CeCoGe3(1 0 0) surface [I4mm], 10.6 Å thick layer by optPBE-vdW => work function 4.16 eV
K2MgSnTe4 [I-42m] by DFT-PBEsol => elastic Debye temperature 162.9 K
Mg8Cu5AuGe2 [C2/m] by DFT-r2SCAN => density of states within about 0.4 eV of the Fermi level 0.268 states/eV per atom, energy of mixing from Mg4Au3Ge and Mg4Cu3Ge in the R-3m structure -7.353 meV/atom
C54 TiSi2 [Fddd], indium on the titanium site (In_Ti), 1/12 substitution by DFT-r2SCAN => density of states within about 0.4 eV of the Fermi level 0.346 states/eV per atom
ZrS3 [P21/m], sheet, 2 layers by r2SCAN+D3(BJ) => cleavage energy 0.38 J/m²
Cu2HgI4 [P-42m], Ga substituting for Hg, 1 in 4 by EV93 => net spin moment of the cell 0.926 μB, largest spin moment on one atom 0.228 μB
ε-Fe3Ge, lead on the germanium site (Pb_Ge), 25% Pb substitution by DFT-PBEsol => lattice constant a 5.160 Å, lattice constant c 4.196 Å, mean distance from the doped site to its 12 nearest neighbours 2.632 Å, change in volume per atom 5.575 %
B1 InAs(1 1 0) surface, 16.0 Å thick layer by DFT (LDA) => work function 4.78 eV [expt.: InAs (F-43m): work function = 4.9 eV (single crystal, (110) face, n-type)]
KMnCl3 [P-1], neutral Cl vacancy (site 3 of 3), 30-atom cell by DFT (LDA) (remark: doubtful: the moment doesn't fit the electron count, so bands are partly filled on this k-mesh) => calculated widest gap near the Fermi level 1.953 eV, calculated gap between filled and empty levels 0.045 eV
Cu2HfS3(0 1 0) surface [P2_1/m], 9.1 Å thick layer by r2SCAN+D3(BJ) => ionization potential 5.25 eV
Ba3GeO(0 0 1) surface [Pnma], 11.2 Å thick layer by r2SCAN+D3(BJ) => electron affinity 1.58 eV
L12 Ni3Sn(1 1 1) surface [Pm-3m], 8.5 Å thick layer by DFT-r2SCAN => density of states within about 0.2 eV of the Fermi level 1.249 states/eV per atom
KTaO3 [Pm-3m], gallium on the tantalum site (Ga_Ta), 1/8 substitution by DFT-r2SCAN => substitution energy 8.82 eV
PtAg2Cu3(11-20) surface [R3m], 4.1 Å thick layer by DFT-PBEsol => surface energy 1.64 J/m²
Sc4C3 [I-43d], Ta substituting for Sc, 1 in 16 by DFT-PBEsol (remark: doubtful) => substitution energy 0.75 eV
In6NP4As [R3], neutral As-on-In antisite (site 1 of 4), 24-atom cell, from the pure elements by DFT-HSE06 (remark: doubtful: it includes the strain energy of another functional's geometry) => defect formation energy 2.09 eV
Hf3FeRh2 [P4/mmm], Ag substituting for Rh, 1 in 8 by DFT-PBEsol => lattice constant a 3.176 Å, lattice constant c 9.765 Å, mean distance from the doped site to its 8 nearest neighbours 2.836 Å, change in volume per atom 0.856 %
In3Te(0 0 1) surface [Pnma], 12.9 Å thick layer by BEEF-vdW (remark: doubtful) => density of states within about 0.2 eV of the Fermi level 0.382 states/eV per atom
Ru3Ga2Al, (010)-oriented film, slab thickness ca. 13 Å, Miller indices {110} in the underlying cubic lattice, Si substitution at the outermost Ga positions by DFT-r2SCAN => density of states within about 0.2 eV of the Fermi level 0.681 states/eV per atom
ZrInAl2(1 0 0) surface [I-4m2], 6.0 Å thick layer by DFT-r2SCAN => surface energy 1.65 J/m²
BaPtBi [P6_3/mmc] by PET-MAD-S 1.6 (machine-learned potential) => volume 31.7 Å³ per atom
Sr2MgRhO6 [R-3], chlorine on the oxygen site (Cl_O), 1/18 substitution by DFT-r2SCAN (remark: not the ground state) => density of states within about 0.4 eV of the Fermi level 0.242 states/eV per atom, spin polarisation near the Fermi level -86.41 %, net spin moment of the cell 8 μB, largest spin moment on one atom 1.249 μB
SrPdAgSi2(1 0 0) surface [I-4m2], 4.3 Å thick layer by vdW-DF3-opt2 => density of states within about 0.2 eV of the Fermi level 0.450 states/eV per atom
Cu2SO5 [C2/m], nitrogen on the oxygen site (N_O) (site 3 of 4), 1/20 substitution by DFT-r2SCAN => net spin moment of the cell 9 μB, largest spin moment on one atom 0.726 μB